Al₂Ru₃W, (110)-cut slab, ~8 Å thick ({110} of the parent cubic lattice), outermost Al replaced by Ni
functional: PBEsol
DOS near EF (about ±0.2 eV): 1.031 states/eV per atom

In₂Sn₇ [P-31m], (0001) facet, 8.6 Å thick film
functional: HSE06
DOS near EF (about ±0.2 eV): 0.415 states/eV per atom